At the HSE06 with spin-orbit coupling where it matters, at 300 K level, Ag₂Al₄AsPS₄ in Pmc2₁ (carriers: holes) shows a density-of-states mass of the holes in HSE06 of 1.17 mₑ.
At the HSE06 with spin-orbit coupling where it matters, at 300 K level, MgBe4Se2S3 in Cmc21 (carriers: holes) shows a density-of-states mass of the holes in HSE06 of 1.08 mₑ.
According to HSE06 with spin-orbit coupling where it matters, at 300 K, ordered AgCuMg₀.₅Cd₀.₅SiTe₄ in P1 (carriers: holes) has a density-of-states mass of the holes in HSE06 of 0.46 mₑ.
At the HSE06 with spin-orbit coupling where it matters, at 300 K level, Be₃TeSe₂ in Imm2 shows a density-of-states mass of the holes in HSE06 of 0.52 mₑ.